DFT results

| formula | symmetry | system | method | remark | formation energy E_f [eV] |
|---|---|---|---|---|---|
| monoclinic La3Pt7Rh2 | C2/m | neutral interstitial Xe atom (Xe_{i}), relative to the pure elements, supercell of 36 atoms | HSE06 hybrid DFT | doubtful: it includes the strain energy of another functional's geometry | 8.03 |
| orthorhombic BaCaHf2O6 | Imm2 | neutral O vacancy (V_{O}) (site 2 of 3), relative to the pure elements, supercell of 30 atoms | r2SCAN meta-GGA | - | 7.03 |
| monoclinic Al3AsNSb | Cm | neutral Al vacancy (V_{Al}) (site 1 of 6), relative to the pure elements, supercell of 36 atoms | r2SCAN meta-GGA | doubtful: it includes the strain energy of another functional's geometry | 1.36 |
| monoclinic Cu11Ga3 | Pm | neutral Ga vacancy (V_{Ga}) (site 2 of 2), 28-atom simulation cell, Ga-rich chemical potentials | HSE06 hybrid DFT | doubtful: it includes the strain energy of another functional's geometry | 1.59 |